DFT results

With GGA-PBEsol, we obtain for titanium(II) sulfide [No. 129] a bulk resistivity × MFP, directional mean of 8.305 10⁻¹⁶ Ω m², a ρλ figure of merit for basal-plane transport of 5.930 10⁻¹⁶ Ω m², a ρ0 × λ (∥ c) of 41.68 10⁻¹⁶ Ω m², a VRH Poisson's ratio of 0.281, a longitudinal wave velocity of the polycrystalline aggregate of 6.182 km s⁻¹ and a transverse elastic wave velocity in the polycrystal of 3.410 km s⁻¹.
Calculations on TiVCN [No. 156] with GGA-PBEsol yield a bulk resistivity × MFP, directional mean of 17.23 10⁻¹⁶ Ω m², a ρλ figure of merit for basal-plane transport of 23.41 10⁻¹⁶ Ω m², a ρ0 × λ (∥ c) of 11.28 10⁻¹⁶ Ω m², a VRH Poisson's ratio of 0.281, a longitudinal wave velocity of the polycrystalline aggregate of 9.431 km s⁻¹ and a transverse elastic wave velocity in the polycrystal of 5.209 km s⁻¹.